DFT results

[DFT-PBEsol] BiF5InO in C2/m, #12: formation energy = -2.04 eV atom⁻¹
[SevenNet-0 (machine-learned potential)] In2GaSb3 in Cc: formation energy = -0.12 eV atom⁻¹
[PET-OMAD-S (machine-learned potential)] AlSi in Cmmm, #65: formation energy = 0.19 eV atom⁻¹
[MACE-MPA-0 (machine-learned potential)] FeCoNi2B4 (iron cobalt nickel boride) in Cm, #8: formation energy = -0.28 eV atom⁻¹
[DFT-PBEsol] SSeTe2Zn4 in P3m1, #156: formation energy = -0.52 eV atom⁻¹
[DFT-PBE] Hf4CN in P2/c: formation energy = -0.96 eV atom⁻¹
[DFT (LDA)] C2GeSi3 in P3m1, #156 (remark: doubtful: it includes the strain energy of another functional's geometry): formation energy = 0.13 eV atom⁻¹
[SevenNet-l3i5 (machine-learned potential)] Fe2CoGa intermetallic in Fm-3m, #225: formation energy = -0.11 eV atom⁻¹
[DFT-PBE] CdPb6Se2Te5 in R3m: formation energy = -0.32 eV atom⁻¹
[DFT-PBE] Ru2CoNiAl4 intermetallic in R-3m, #166: formation energy = -0.68 eV atom⁻¹
[DFT-r2SCAN] CoPt2NiAl4 intermetallic in I4mm, #107 (remark: doubtful: it includes the strain energy of another functional's geometry): formation energy = -0.84 eV atom⁻¹
[DFT-r2SCAN] Ge3HfSi3W2 in I4mm, #107: formation energy = -0.13 eV atom⁻¹